Computed values

When gaseous SiF3(acac)⁻ (doublet, anion of: (acetylacetonato)trifluorosilane) is calculated with ωB97X-D3(BJ), the θ_min(F–Si–O) is 86 degrees, the largest ∠F–Si–O is 176 degrees and the ∠O–Si–O is 95 degrees.